First-principles data

compound & symmetry & system & observed & functional & result \\
\hline
CaLaAlO$_4$ & I4mm & - & - & Boltzmann equation in the hybrid HSE06 & HSE06 BTE fraction of phonon thermal conductivity arising from intermode tunneling at 300 K 8.20 %; ratio of largest to smallest principal lattice thermal conductivity at 300 K from the phonon Boltzmann equation at the HSE06 level 1.51; lowest principal lattice thermal conductivity κ$_{lat}$ at T = 300 K with the HSE06 hybrid functional 4.76 W/(m K); mean ratio of phonon linewidth to phonon frequency at 300 K from the Boltzmann equation with HSE06 force constants 3.13 %; average lattice thermal conductivity at 300 K from the Boltzmann transport equation (HSE06) 6.39 W/(m K) \\
Mg4Te3S & Pmm2 & - & - & Boltzmann equation in r2SCAN+rVV10 & r2SCAN BTE coherent share of κ$_{lat}$ at 300 K 0.94 %; κ$_L$,max/κ$_L$,min at 300 K (r2SCAN, BTE) 1.37; κ$_{lat}$ along the lowest-conductivity axis (T = 300 K, BTE, r²SCAN) 6.97 W/(m K); r2SCAN Boltzmann-equation mean phonon linewidth relative to frequency at 300 K 0.87 %; r²SCAN+rVV10 κ$_l$,avg at T = 300 K 7.9 W/(m K) \\
CaSc$_3$Ni$_8$ & R3m & - & - & r2SCAN & ΔH$_f$ -0.4 eV/atom \\
CuCrSnS4 & Imma & - & - & r2SCAN & cell volume per atom 19 A^3/atom \\
β-CdP2 & P43212 & - & CdP2 (α, Pna21): density = 4.18 g/cm³ (single crystal, X-ray) & r2SCAN+rVV10 & ρ 4.18 g cm⁻³; decomposition energy (negative if stable) -30 meV/atom; atomization energy per atom 2.98 eV/atom \\
orthorhombic indium(II) sulfide & - & - & formation enthalpy = -138.1 kJ/mol (298.15 K) & r2SCAN+rVV10 & ΔH$_f$ -0.7 eV/atom \\
ordered ZnSe$_{0.5}$S$_{0.5}$ & P$\bar{4}$m2 & temperature: 300 & - & PBEsol & largest eigenvalue of the κ$_l$ tensor at 300 K (Peierls–Boltzmann equation, DFT-PBEsol) 19.51 W/(m K); average κ$_L$ at 300 K without isotope scattering (PBEsol, phonon BTE) 19.77 W/(m K); 4ph share of the total scattering rate of heat-carrying phonons in a PBEsol phonon BTE calculation at 300 K 15.3 %; phonon mean free path at 50% cumulative lattice thermal conductivity at 300 K (BTE, PBEsol) 346.6 nm; PBEsol lattice thermal conductivity κ$_a$ at T = 300 K from the Peierls–Boltzmann equation 19.51 W/(m K); b-axis lattice thermal conductivity κ$_{lat}$ at 300 K (PBEsol, phonon BTE) 19.51 W/(m K) \\
Ca$_3$Sn$_2$O$_7$ & Cmc2$_1$ & - & - & G₀W₀@r2SCAN (with r2SCAN's spin-orbit coupling added) & theoretical minimum direct band gap (G0W0+SOC) 5.13 eV; theoretical G₀W₀+SOC gap difference E$_g$(direct) − E$_g$(fundamental) 0.06 eV \\